Calculated properties

rhombohedral InGaNAs (space group R3m) by PBE+D3(BJ) → energy of formation -0.1 eV per atom
half-Heusler LiZnAs (space group F-43m) by GGA-PBEsol → energy of formation -0.5 eV per atom
trigonal HfZr₂CN₂ (space group P3m1) by GGA-PBE (remark: doubtful: it includes the strain energy of another functional's geometry) → energy of formation -1.5 eV per atom
AuSbS2 (space group P3m1) by GGA-PBEsol → energy of formation 0.1 eV per atom
monoclinic WTi₃Si₂V₂ (space group Pm) by revTPSS (remark: doubtful: it includes the strain energy of another functional's geometry) → energy of formation -0.2 eV per atom
tetragonal AgSbTe₂ (silver antimony telluride) (space group P4₂/mmc) by r2SCAN+rVV10 (remark: doubtful: it includes the strain energy of another functional's geometry) → energy of formation 0.1 eV per atom [measured: AgSbTe2 (Fm-3m): formation enthalpy = -44.5 kJ/mol (298 K, EMF)]
cubic ordered Mg₀.₇₅Zn₀.₂₅Se (space group Pm-3m) by DFT-LDA → energy of formation -1.1 eV per atom
CuLi2Sb (space group Fm-3m) by SCAN → energy of formation -0.3 eV per atom
trigonal Ga₂CCl₂ (space group P-3m1) by rVV10 → energy of formation -0.2 eV per atom
monoclinic Sn₄SSeTe₆ (space group Pm) by rev-vdW-DF2 → energy of formation -0.1 eV per atom
orthorhombic Ag₂CuSb (space group Pmn2₁) by PBE+D3 → energy of formation 0.0 eV per atom
Ba2In2O5 (space group Ima2) by DFT-LDA (remark: doubtful: it includes the strain energy of another functional's geometry) → energy of formation -2.4 eV per atom
HfTi3O8 (space group Cmmm) by GGA-PBE → energy of formation -3.1 eV per atom
rhombohedral ordered Sn₀.₅Si₀.₅C (space group R3m) by PBE+D3(BJ) (remark: doubtful: it includes the strain energy of another functional's geometry) → energy of formation 0.4 eV per atom
Bi₂SeTe₂, 2D slab by GGA-PBEsol → energy of formation -0.3 eV per atom
W2S3Te (space group P-3m1) by PBE+D3(BJ) → energy of formation -0.7 eV per atom
TaTiMoP3 (space group P3m1) by revPBE (remark: doubtful: it includes the strain energy of another functional's geometry) → energy of formation -0.9 eV per atom
NbWS₄, 2D slab by r2SCAN meta-GGA (remark: doubtful: it includes the strain energy of another functional's geometry) → energy of formation -1.1 eV per atom
orthorhombic CoAgSnSb (space group Pmn2₁) by DFT-LDA (remark: doubtful: it includes the strain energy of another functional's geometry) → energy of formation 0.2 eV per atom
monoclinic In₆PAs₅ (space group Cm) by r2SCAN+rVV10 (remark: doubtful: it includes the strain energy of another functional's geometry) → energy of formation -0.4 eV per atom
trigonal NbSSe (space group P-3m1) by SCAN (remark: doubtful: it includes the strain energy of another functional's geometry) → energy of formation -1.0 eV per atom
tetragonal HfTiSiGeO₈ (space group I-4m2) by GGA-PBE (remark: doubtful: it includes the strain energy of another functional's geometry) → energy of formation -2.6 eV per atom
hexagonal Ta₅N₆ (space group P6₃/mcm) by PW91 (remark: doubtful: it includes the strain energy of another functional's geometry) → energy of formation -1.1 eV per atom
cubic K₂TlIn (space group F-43m) by AM05 → energy of formation 0.0 eV per atom
tetragonal WRh (space group P4/mmm) by r2SCAN meta-GGA → energy of formation -0.1 eV per atom
trigonal MgZn₂O₃ (space group P3m1), P3m1 ordering, 33% unlike pairs by PBE+D3(BJ) (remark: doubtful: it includes the strain energy of another functional's geometry) → energy of formation -1.9 eV per atom
monoclinic CaCH₂S₃Cl (space group C2/m) by r2SCAN meta-GGA (remark: doubtful: it includes the strain energy of another functional's geometry) → energy of formation -0.7 eV per atom
orthorhombic Rb₂YTe₂F (space group Cmmm) by GGA-PBE → energy of formation -1.7 eV per atom
Fe2Co3Ag3 (space group P4mm) by DFT-LDA (remark: doubtful: it includes the strain energy of another functional's geometry) → energy of formation 0.3 eV per atom
Na2Zn2CS (space group P4mm) by DFT-LDA → energy of formation -0.1 eV per atom
YScTaNbO8 (space group P2) by GGA-PBEsol → energy of formation -3.3 eV per atom
tetragonal SnSi₂CGe₂ (space group I-4m2) by r2SCAN meta-GGA → energy of formation 0.4 eV per atom